Computed values

gaseous Y(OH)(OEt)2, name: diethoxo(hydroxo)yttrium by ωB97M-V//ωB97X-D3(BJ) -> weight of O-centered 2p orbitals in the vertical-ionization hole orbital 73 %, weight of H-centered 1s orbitals in the vertical-ionization hole orbital 14 %, weight of C-centered 2p orbitals in the vertical-ionization hole orbital 9 %, √⟨r²⟩ of the orbital emptied upon vertical ionization 1.9 Å